Simulation summary

According to r²SCAN+rVV10, rhombohedral PbZrO3 (R-3) (T = 300 K) has a median free path ℓ of the phonons that carry heat of 41 nm, a median group velocity of heat-carrying phonons of 2.1 km/s and a thermal-conductivity-weighted median phonon lifetime of 16 ps.
At the DFT-r2SCAN level, rhombohedral CaZrN2 (R-3m) shows a root-mean-square displacement of Ca along one axis at 0 K of 0.043 Å, a root-mean-square displacement of Zr along one axis at 0 K of 0.034 Å and a root-mean-square displacement of N along one axis at 0 K of 0.054 Å.
According to DFT-r2SCAN, rhombohedral Ca3RhO6 (R-3) has an ω_max of 683 cm⁻¹, an average phonon frequency ⟨ω⟩ of 335 cm⁻¹, a T_D derived from the average phonon frequency of 642 K, a largest gap in the vibrational density of states (VDOS) of 24 cm⁻¹, a vibrational zero-point energy of 62.2 meV atom⁻¹ and a constant-volume specific heat capacity at 298 K of 0.619 J g⁻¹ K⁻¹.
At the r²SCAN with spin–orbit coupling level, holes in the valence band of orthorhombic Mg3TiO2(BO3)2 (Pmc21) (remark: The holes are so heavy that they may hop rather than move in bands, which the calculation assumes) shows a Seebeck coefficient (1e+18 cm⁻³ doping, 600 K) of 838 μV/K, a Seebeck coefficient (1e+19 cm⁻³ doping, 600 K) of 640 μV/K, a Seebeck coefficient (1e+20 cm⁻³ doping, 600 K) of 442 μV/K and a Seebeck coefficient (1e+21 cm⁻³ doping, 600 K) of 241 μV/K.
At the HSE06 with spin–orbit coupling level, tetragonal Ba8As5F (I-4) shows an intrinsic a-axis conductivity per unit relaxation time (σ_a/τ) at T = 900 K of 0.00067 ×10¹⁸ per Ω m s and an undoped electrical conductivity over relaxation time along the c axis at 900 K of 0.0014 ×10¹⁸ per Ω m s.
At the r²SCAN with spin–orbit coupling level, α-BaAl2Ge2 (remark: The undoped crystal's own electrons and holes change the coefficient by 10 μV/K or more up to 10²⁰ per cm³ at 300 K, up to 10²⁰ at 600 K and up to 10²⁰ at 900 K, and the second set's often at heavier doping and lower temperature too. Those values, of which some even have their sign reversed, hang on the overlap, and on giving electrons and holes the same relaxation time. r2SCAN can close a real gap. HSE06 gives these bands no gap) shows an intrinsic carrier conc. (T = 300 K) of 5.6e+19 per cm³, an intrinsic carrier conc. (T = 600 K) of 9e+19 per cm³ and an intrinsic carrier conc. (T = 900 K) of 1.4e+20 per cm³.
According to DFT-r2SCAN, SrTiSi3O9 (P-6c2) has an electron polaron coupling constant α of 8.58 and an average energy of the polar longitudinal-optic modes of 68 meV.
At the r²SCAN with spin–orbit coupling level, CuInS2 (Pna21) (remark: The undoped crystal's own electrons and holes change the coefficient by 10 μV/K or more up to 10¹⁹ per cm³ at 600 K and up to 10²⁰ at 900 K, and the second set's often at heavier doping and lower temperature too. Those values, of which some even have their sign reversed, hang on the gap, and on giving electrons and holes the same relaxation time. r2SCAN usually makes a gap too narrow. HSE06 gives these bands a gap of 1.21 eV) shows an intrinsic a-axis conductivity per unit relaxation time (σ_a/τ) at T = 300 K of 0.0010 ×10¹⁸ per Ω m s, an intrinsic a-axis conductivity per unit relaxation time (σ_a/τ) at T = 600 K of 0.12 ×10¹⁸ per Ω m s, an intrinsic a-axis conductivity per unit relaxation time (σ_a/τ) at T = 900 K of 0.66 ×10¹⁸ per Ω m s, an intrinsic σ/τ along b at 300 K of 0.0010 ×10¹⁸ per Ω m s, an intrinsic σ/τ along b at 600 K of 0.12 ×10¹⁸ per Ω m s and an intrinsic σ/τ along b at 900 K of 0.69 ×10¹⁸ per Ω m s.